Computed values

| crystal | system | theory | remark | result |
|---|---|---|---|---|
| reaction Ru(cod)(CO)3* → Ru(cod)(CO)2* + CO* on Ru(0001) precovered with 7.5 CO per nm² | 1.59 nm² cell, cod: 1,5-cyclooctadiene | harmonic transition-state theory on r2SCAN+rVV10//rev-vdW-DF2 | the same calculation in rev-vdW-DF2 missed its lab check on clean surfaces' barriers; may be too fast, as any rise to the separated fragments isn't counted | log10 of the reaction probability per collision from the gas (300 °C, if the layer doesn't block it) 0.0 |
| PtF₆* → PtF₅* + F* elementary reaction on Si-terminated PtSi ((011) facet, axes b < a < c) with an H precoverage of 2.5 per nm² | supercell area of 1.58 nm² | harmonic transition-state theory on optB88-vdW//rev-vdW-DF2 | the same calculation in rev-vdW-DF2 missed its lab check on clean surfaces' barriers; any barrier to entering the layer is left out; may be too fast, as any rise to the separated fragments isn't counted; further bonds break past the saddle | log10 of the reaction probability per collision from the gas (300 °C, if the layer doesn't block it) 0.0 |
| decomposition of surface-bound MoF₅ to surface-bound MoF₄ and F on Mo(110) with 10.7 coadsorbed H atoms per nm² | supercell area of 1.12 nm² | harmonic transition-state theory on r2SCAN+rVV10//rev-vdW-DF2 | the same calculation in rev-vdW-DF2 missed its lab check on clean surfaces' barriers; may be too fast, as any rise to the separated fragments isn't counted | log10 of the reaction probability per collision from the gas (300 °C, if the layer doesn't block it) 0.0 |
| the reaction Ir(hfac)(CO)2* → Ir(hfac)(CO)* + CO* on Ir(111) precovered with 11.2 Al per nm² | 1.61 nm² cell, hfac: hexafluoroacetylacetonate | harmonic transition-state theory on rev-vdW-DF2 | this method missed its lab check on clean surfaces' barriers; the surface itself rearranges; the search may have missed a lower arrangement of the layer; may be too fast, as any rise to the separated fragments isn't counted | log10 of the reaction probability per collision from the gas (300 °C) 0.0 |
| elementary step Al(CH₃)₂F* + * → Al(CH₃)₂* + F* on Pt(111) | - | harmonic transition-state theory on rev-vdW-DF2 | this method missed its lab check on barriers; the barrier may be far too high, as the path may not begin at the reactant's lowest pose; a reactant or product has no intact minimum | log10 of the reaction probability per collision from the gas (300 °C) -0.2 |
| the reaction H2* → 2 H* on Al-terminated γ-TiAl(110) precovered with 10.2 CH3 per nm² | 1.37 nm² cell | harmonic transition-state theory on RPBE//rev-vdW-DF2 | the layer has a lower arrangement that the search missed; the surface itself rearranges; counts from the reactant's rearranged layer; may include a further rebuilding of the surface | log10 of the reaction probability per collision from the gas (300 °C, if the layer doesn't block it) -15.1 |
| the reaction Rh(CH2CHCH2)3* → Rh(CH2CHCH2)2(CH2CHCH)* + H* on Rh(211) precovered with 11.2 H per nm² | 1.78 nm² cell | harmonic transition-state theory on rev-vdW-DF2 | this method missed its lab check on clean surfaces' barriers; any barrier to entering the layer is left out; only an estimate, as no saddle converged; may be too fast, as any rise to the separated fragments isn't counted | log10 of the reaction probability per collision from the gas (300 °C, if the layer doesn't block it) 0.0 |
| the reaction SiH2I2* → SiH2I* + I* on Si-terminated tetragonal MoSi2(112) precovered with 5.6 I per nm² | 1.24 nm² cell | harmonic transition-state theory on r2SCAN+rVV10//rev-vdW-DF2 | the same calculation in rev-vdW-DF2 missed its lab check on clean surfaces' barriers; the barrier may be far too high, as the path may not begin at the reactant's lowest pose; the surface itself rearranges; the layer rearranges into a higher form than its reference, and a lower one may exist; the search may have missed a lower arrangement of the layer | log10 of the reaction probability per collision from the gas (300 °C, if the layer doesn't block it) -12.4 |
| surface reaction WOF₄_ad → WOF₃_ad + F_ad on Si-terminated WSi₂(112) (tetragonal phase) in the presence of 12.1 coadsorbed O per nm² | supercell area of 1.24 nm² | harmonic transition-state theory on optB88-vdW//rev-vdW-DF2 | the same calculation in rev-vdW-DF2 missed its lab check on clean surfaces' barriers; the barrier may be too high, as the path starts above the reactants' lowest state; the surface itself rearranges; the layer rearranges into a higher form than its reference, and a lower one may exist; may include a further rebuilding of the surface; DFT didn't follow the whole path; an earlier saddle may be higher | log10 of the reaction probability per collision from the gas (300 °C, if the layer doesn't block it) -7.4 |
| the reaction Co(iPr-amd)2* → Co(CH3CH(CH2)NC(CH3)NCH(CH3)CH3)(iPr-amd)* + H* on Co/Si-terminated CoSi(100) precovered with 5.1 Cl per nm² | 1.56 nm² cell, iPr-amd: N,N'-diisopropylacetamidinate | harmonic transition-state theory on RPBE//rev-vdW-DF2 | the surface itself rearranges; the layer rearranges into a higher form than its reference, and a lower one may exist; may be too fast, as any rise to the separated fragments isn't counted; may be bound too weakly, as this method favours another spin | log10 of the reaction probability per collision from the gas (300 °C, if the layer doesn't block it) -61.7 |
| NbCl₅* → NbCl₄* + Cl* step on NbSi₂(101̄2) with Si termination and 7.8 Cl per nm² preadsorbed | supercell area of 1.53 nm² | harmonic transition-state theory on RPBE//rev-vdW-DF2 | the layer has a lower arrangement that the search missed; the saddle has no imaginary mode on a rigid slab; the surface itself rearranges; the layer rearranges into a higher form than its reference, and a lower one may exist; may be too fast, as any rise to the separated fragments isn't counted | log10 of the reaction probability per collision from the gas (300 °C, if the layer doesn't block it) -53.0 |
| the reaction Si2H6* → SiH3SiH2* + H* on Si-terminated Mo3Si(110) precovered with 3.0 CO per nm² | 1.35 nm² cell | harmonic transition-state theory on r2SCAN+rVV10//rev-vdW-DF2 | the same calculation in rev-vdW-DF2 missed its lab check on clean surfaces' barriers; the saddle has no imaginary mode on a rigid slab | log10 of the reaction probability per collision from the gas (300 °C, if the layer doesn't block it) 0.0 |
| the reaction Al(CH3)2Cl* → Al(CH3)Cl* + CH3* on Al/Ni-terminated NiAl(110) precovered with 3.0 (EtCp) per nm² | 1.64 nm² cell | harmonic transition-state theory on rev-vdW-DF2 | this method missed its lab check on clean surfaces' barriers; may be too fast, as any rise to the separated fragments isn't counted | log10 of the reaction probability per collision from the gas (300 °C, if the layer doesn't block it) -11.7 |
| SiH₂I₂* → SiH₂I* + I* elementary reaction on Si-terminated MnP-type RhSi ((011) facet, axes b < a < c) with an F precoverage of 10.1 per nm² | supercell area of 1.58 nm² | harmonic transition-state theory on r2SCAN+rVV10//rev-vdW-DF2 | the same calculation in rev-vdW-DF2 missed its lab check on clean surfaces' barriers; the layer has a lower arrangement that the search missed; the barrier may be too high, as the path starts above the reactants' lowest state; the surface itself rearranges; counts from the reactant's rearranged layer; the top may be too high, as its layer is in a higher form than the reactant's; may include a further rebuilding of the surface | log10 of the reaction probability per collision from the gas (300 °C, if the layer doesn't block it) -23.0 |
| the reaction AlH(CH3)2* → Al(CH3)2* + H* on Al/Sc-terminated Al3Sc(111) precovered with 8.6 Br per nm² | 1.16 nm² cell | harmonic transition-state theory on optB88-vdW//rev-vdW-DF2 | the same calculation in rev-vdW-DF2 missed its lab check on clean surfaces' barriers; the saddle has no imaginary mode on a rigid slab; any barrier to entering the layer is left out | log10 of the reaction probability per collision from the gas (300 °C, if the layer doesn't block it) 0.0 |
| the reaction SiH2Cl2* → SiHCl2* + H* on Si-terminated TaSi2(10-12) precovered with 7.9 CH3O per nm² | 1.53 nm² cell | harmonic transition-state theory on RPBE//rev-vdW-DF2 | the layer has a lower arrangement that the search missed; the surface itself rearranges; counts from the reactant's rearranged layer; the top may be too high, as its layer is in a higher form than the reactant's; the search may have missed a lower arrangement of the layer; may include a further rebuilding of the surface; the barrier may be too low, as DFT didn't follow the whole path | log10 of the reaction probability per collision from the gas (300 °C, if the layer doesn't block it) -24.5 |
| reaction NiCp(NO)* → Ni(NO)* + (Cp)* on Ni/Si-terminated NiSi(111) precovered with 5.2 Cl per nm² | supercell area of 1.16 nm² | harmonic transition-state theory on rev-vdW-DF2 | this method missed its lab check on clean surfaces' barriers; the saddle has no imaginary mode on a rigid slab; the surface itself rearranges; the layer rearranges into a higher form than its reference, and a lower one may exist; the search may have missed a lower arrangement of the layer; a lower path may have been missed; DFT didn't follow the whole path; may be too fast, as any rise to the separated fragments isn't counted | log10 of the reaction probability per collision from the gas (300 °C, if the layer doesn't block it) -8.2 |
| the reaction Ru(chd)(CO)3* → Ru(chd)(CO)2* + CO* on Al-terminated RuAl(100) precovered with 14.9 Al per nm² | 1.61 nm² cell, chd: 1,3-cyclohexadiene | harmonic transition-state theory on RPBE//rev-vdW-DF2 | the saddle has no imaginary mode on a rigid slab; the layer is metastable; may be too fast, as any rise to the separated fragments isn't counted | log10 of the reaction probability per collision from the gas (300 °C) -18.2 |
| the reaction Ti(N(CH3)2)2Cl2* → Ti(CH3NCH2)(N(CH3)2)Cl2* + H* on Si-terminated C54-TiSi2(111) precovered with 17.6 Ti per nm² | 1.36 nm² cell | harmonic transition-state theory on r2SCAN+rVV10//rev-vdW-DF2 | the same calculation in rev-vdW-DF2 missed its lab check on clean surfaces' barriers; may be too fast, as any rise to the separated fragments isn't counted | log10 of the reaction probability per collision from the gas (300 °C) 0.0 |
| Al(CH₃)₃(ads) → Al(CH₃)₂(ads) + CH₃(ads) on Al₃Ti(110) (Al termination, Ti precoverage 17.9 nm⁻²) | supercell area of 1.4 nm² | harmonic transition-state theory on RPBE//rev-vdW-DF2 | the surface itself rearranges; the program warned about an electronic state; no saddle was found on the path | log10 of the reaction probability per collision from the gas (300 °C) 0.0 |
| SiH₃N(CH₃)₂* → SiH₂N(CH₃)₂* + H* over Si-terminated CoSi₂(111) in the presence of 3.4 acetylacetonate (acac) per nm² | 1.49 nm² cell, acac: acetylacetonate | harmonic transition-state theory on rev-vdW-DF2 | this method missed its lab check on clean surfaces' barriers; the layer has a lower arrangement that the search missed; the surface itself rearranges; counts from the reactant's rearranged layer; the top may be too high, as its layer is in a higher form than the reactant's; may be too fast, as any rise to the separated fragments isn't counted | log10 of the reaction probability per collision from the gas (300 °C, if the layer doesn't block it) -14.3 |